formula  space group  method  result
Na4NpSe5 (sodium neptunium selenide)  I4/m  r2SCAN+rVV10  electrons per atom (filled shells, Np 6d) 2.7; electrons per atom (filled shells, Np 5f) 3.9; band centre from the valence band top (filled shells, Np 5f) -1.21 eV; electrons per atom (filled shells, Se 4p) 4.7; band centre from the valence band top (filled shells, Se 4p) -1.53 eV
NiSnF6 (nickel tin fluoride)  R-3  r2SCAN+U  electrons per atom (filled shells, Ni 3d) 8.1; band centre from the valence band top (filled shells, Ni 3d) -1.29 eV; electrons per atom (filled shells, Sn 5s) 0.5; band centre from the valence band top (filled shells, Sn 5s) -6.80 eV; electrons per atom (filled shells, Sn 5p) 0.6; band centre from the valence band top (filled shells, Sn 5p) -4.25 eV
Sr3Zn2Al3  Cmcm  DFT (r2SCAN)  electrons per atom (filled shells, Zn 3d) 10; band centre from the Fermi level (filled shells, Zn 3d) -7.38 eV; electrons per atom (filled shells, Al 3p) 3.1; band centre from the Fermi level (filled shells, Al 3p) -1.81 eV
PbYGaCl6 (lead yttrium gallium chloride)  P42nm  r2SCAN+rVV10  electrons per atom (filled shells, Ga 4p) 0.8; electrons per atom (filled shells, Cl 3p) 5.4; band centre from the valence band top (filled shells, Cl 3p) -2.62 eV
La4RhPS2  P2/m  r2SCAN+rVV10  electrons per atom (filled shells, La 5d) 1.9; band centre from the Fermi level (filled shells, La 5d) -2.90 eV; electrons per atom (filled shells, La 4f) 0.2; band centre from the Fermi level (filled shells, La 4f) -2.38 eV; electrons per atom (filled shells, Rh 4d) 8.4; band centre from the Fermi level (filled shells, Rh 4d) -2.52 eV
C2H6SeSCl2  P21  r2SCAN+rVV10  electrons per atom (filled shells, Cl 3p) 5.4; band centre from the valence band top (filled shells, Cl 3p) -1.87 eV
intermetallic CoRh5  P4/mmm  DFT (r2SCAN)  electrons per atom (filled shells, Co 3d) 7.6; band centre from the Fermi level (filled shells, Co 3d) -3.00 eV; electrons per atom (filled shells, Rh 4d) 8.2; band centre from the Fermi level (filled shells, Rh 4d) -3.08 eV
Ba2NiTeO6  Fm-3m  r2SCAN+U  electrons per atom (filled shells, Ba 5p) 5.9; band centre from the valence band top (filled shells, Ba 5p) -10.03 eV; electrons per atom (filled shells, Ni 3d) 8.2; band centre from the valence band top (filled shells, Ni 3d) -2.98 eV; electrons per atom (filled shells, Te 5s) 0.7; band centre from the valence band top (filled shells, Te 5s) -9.27 eV
RbAg3SeS  C2/m  DFT (r2SCAN)  electrons per atom (filled shells, Rb 4p) 6.0; band centre from the valence band top (filled shells, Rb 4p) -11.28 eV; electrons per atom (filled shells, Ag 4d) 9.8; band centre from the valence band top (filled shells, Ag 4d) -3.97 eV; electrons per atom (filled shells, Se 4p) 5.0; band centre from the valence band top (filled shells, Se 4p) -2.60 eV
Ag2CdGeS4  Pna21  DFT (r2SCAN)  electrons per atom (filled shells, Ag 4d) 9.8; band centre from the valence band top (filled shells, Ag 4d) -2.82 eV; electrons per atom (filled shells, Cd 4d) 10; band centre from the valence band top (filled shells, Cd 4d) -8.17 eV; electrons per atom (filled shells, Ge 4s) 1.2; band centre from the valence band top (filled shells, Ge 4s) -10.43 eV
intermetallic SmGa6  P4/nbm  DFT (r2SCAN)  electrons per atom (filled shells, Sm 5d) 2.3; band centre from the Fermi level (filled shells, Sm 5d) -2.56 eV; electrons per atom (filled shells, Ga 4s) 1.0; band centre from the Fermi level (filled shells, Ga 4s) -6.64 eV; electrons per atom (filled shells, Ga 4p) 2.0; band centre from the Fermi level (filled shells, Ga 4p) -3.83 eV
ZrIr6Al5  Cmmm  DFT (r2SCAN)  electrons per atom (filled shells, Zr 4d) 3.0; band centre from the Fermi level (filled shells, Zr 4d) -4.12 eV; electrons per atom (filled shells, Ir 5d) 8.1; band centre from the Fermi level (filled shells, Ir 5d) -3.59 eV; electrons per atom (filled shells, Al 3p) 2.2; band centre from the Fermi level (filled shells, Al 3p) -5.01 eV
intermetallic VMn11Ga2Al2  R-3m  DFT (r2SCAN)  electrons per atom (filled shells, Ga 4p) 3.1; band centre from the Fermi level (filled shells, Ga 4p) -3.36 eV; electrons per atom (filled shells, Al 3p) 3.1; band centre from the Fermi level (filled shells, Al 3p) -3.33 eV
CsNa2NpO5 (cesium sodium neptunium oxide)  Immm  DFT (r2SCAN)  electrons per atom (filled shells, O 2p) 4.7; band centre from the valence band top (filled shells, O 2p) -2.14 eV
CaAgF5 (calcium silver fluoride)  P-1  DFT (r2SCAN)  electrons per atom (filled shells, Ag 4d) 8.9; band centre from the valence band top (filled shells, Ag 4d) -3.79 eV; electrons per atom (filled shells, F 2p) 5.7; band centre from the valence band top (filled shells, F 2p) -2.80 eV
K4BeP2 (potassium beryllium phosphide)  R-3m  r2SCAN+rVV10  electrons per atom (filled shells, K 3p) 6.0; band centre from the valence band top (filled shells, K 3p) -14.27 eV; electrons per atom (filled shells, P 3p) 4.5; band centre from the valence band top (filled shells, P 3p) -0.87 eV
Tl2PbCuF6 (thallium lead copper fluoride)  P-1  r2SCAN+U  electrons per atom (filled shells, Tl 6s) 1.9; band centre from the valence band top (filled shells, Tl 6s) -2.63 eV; electrons per atom (filled shells, Tl 6p) 0.5; band centre from the valence band top (filled shells, Tl 6p) -3.32 eV; electrons per atom (filled shells, Pb 6s) 1.8; band centre from the valence band top (filled shells, Pb 6s) -5.03 eV
Sr2Cu3AgSb4 (strontium copper silver antimonide)  P-4m2  DFT (r2SCAN)  electrons per atom (filled shells, Cu 3d) 9.8; band centre from the Fermi level (filled shells, Cu 3d) -3.08 eV; electrons per atom (filled shells, Ag 4d) 9.8; band centre from the Fermi level (filled shells, Ag 4d) -5.12 eV; electrons per atom (filled shells, Sb 5s) 1.8; band centre from the Fermi level (filled shells, Sb 5s) -9.53 eV
RhSi2O(PO4)3  P321  DFT (r2SCAN)  electrons per atom (filled shells, O 2p) 4.9; band centre from the valence band top (filled shells, O 2p) -4.86 eV
CaMgPd4Sn2  R-3m  DFT (r2SCAN)  electrons per atom (filled shells, Pd 4d) 9.5; band centre from the Fermi level (filled shells, Pd 4d) -3.22 eV; electrons per atom (filled shells, Sn 5s) 1.5; band centre from the Fermi level (filled shells, Sn 5s) -7.94 eV; electrons per atom (filled shells, Sn 5p) 3.1; band centre from the Fermi level (filled shells, Sn 5p) -3.29 eV
intermetallic VPd6Cu2  C2/m  DFT (r2SCAN)  electrons per atom (filled shells, V 3d) 3.7; band centre from the Fermi level (filled shells, V 3d) -2.30 eV; electrons per atom (filled shells, Pd 4d) 9.3; band centre from the Fermi level (filled shells, Pd 4d) -2.93 eV; electrons per atom (filled shells, Cu 3d) 9.7; band centre from the Fermi level (filled shells, Cu 3d) -2.39 eV
Ca2RhVO6 (calcium rhodium vanadium oxide)  P21/c  DFT (r2SCAN)  electrons per atom (filled shells, Rh 4d) 7.2; band centre from the valence band top (filled shells, Rh 4d) -2.84 eV; electrons per atom (filled shells, V 3d) 2.9; band centre from the valence band top (filled shells, V 3d) -4.70 eV; electrons per atom (filled shells, O 2p) 5.0; band centre from the valence band top (filled shells, O 2p) -3.69 eV
intermetallic Y2Pd4AlSn  P-3m1  DFT (r2SCAN)  electrons per atom (filled shells, Y 4d) 1.9; band centre from the Fermi level (filled shells, Y 4d) -2.53 eV; electrons per atom (filled shells, Pd 4d) 9.3; band centre from the Fermi level (filled shells, Pd 4d) -3.38 eV; electrons per atom (filled shells, Al 3p) 2.2; band centre from the Fermi level (filled shells, Al 3p) -2.80 eV
Pt2AgAu  C2/m  DFT (r2SCAN)  electrons per atom (filled shells, Pt 5d) 9.0; band centre from the Fermi level (filled shells, Pt 5d) -2.78 eV; electrons per atom (filled shells, Ag 4d) 9.8; band centre from the Fermi level (filled shells, Ag 4d) -4.36 eV; electrons per atom (filled shells, Au 5d) 9.7; band centre from the Fermi level (filled shells, Au 5d) -4.16 eV
CsP (cesium phosphide)  P212121  r2SCAN+rVV10  electrons per atom (filled shells, Cs 5p) 5.9; band centre from the valence band top (filled shells, Cs 5p) -9.96 eV; electrons per atom (filled shells, P 3p) 4.0; band centre from the valence band top (filled shells, P 3p) -2.70 eV
Cr2Mn4Zn3C3 (chromium manganese zinc carbide)  C2/c  DFT (r2SCAN)  electrons per atom (filled shells, C 2p) 3.4; band centre from the Fermi level (filled shells, C 2p) -4.70 eV
BiCo2BP2O10  P21/m  r2SCAN+U  electrons per atom (filled shells, B 2p) 1.0; band centre from the valence band top (filled shells, B 2p) -6.54 eV; electrons per atom (filled shells, P 3p) 1.1; band centre from the valence band top (filled shells, P 3p) -6.10 eV; electrons per atom (filled shells, O 2p) 5.1; band centre from the valence band top (filled shells, O 2p) -3.73 eV
intermetallic Cu2TiSn  Pmmn  DFT (r2SCAN)  electrons per atom (filled shells, Cu 3d) 9.7; band centre from the Fermi level (filled shells, Cu 3d) -3.39 eV; electrons per atom (filled shells, Ti 3d) 3.0; band centre from the Fermi level (filled shells, Ti 3d) -1.68 eV; electrons per atom (filled shells, Sn 5s) 1.4; band centre from the Fermi level (filled shells, Sn 5s) -8.41 eV
Na2LiUSe4 (sodium lithium uranium selenide)  Fmmm  DFT (r2SCAN)  electrons per atom (filled shells, U 6d) 2.6; electrons per atom (filled shells, U 5f) 2.9; band centre from the valence band top (filled shells, U 5f) -0.78 eV; electrons per atom (filled shells, Se 4p) 4.7; band centre from the valence band top (filled shells, Se 4p) -1.67 eV
Rb2TcClF5  I4mm  DFT (r2SCAN)  electrons per atom (filled shells, F 2p) 5.6; band centre from the valence band top (filled shells, F 2p) -3.92 eV
intermetallic FeIr6Ga  P4/mmm  DFT (r2SCAN)  electrons per atom (filled shells, Fe 3d) 6.5; band centre from the Fermi level (filled shells, Fe 3d) -3.54 eV; electrons per atom (filled shells, Ir 5d) 7.9; band centre from the Fermi level (filled shells, Ir 5d) -3.31 eV; electrons per atom (filled shells, Ga 4s) 1.1; band centre from the Fermi level (filled shells, Ga 4s) -7.99 eV
intermetallic Cu2HfGa  Fm-3m  DFT (r2SCAN)  electrons per atom (filled shells, Cu 3d) 9.6; band centre from the Fermi level (filled shells, Cu 3d) -4.13 eV; electrons per atom (filled shells, Hf 5d) 3.4; band centre from the Fermi level (filled shells, Hf 5d) -3.25 eV; electrons per atom (filled shells, Ga 4s) 1.1; band centre from the Fermi level (filled shells, Ga 4s) -7.88 eV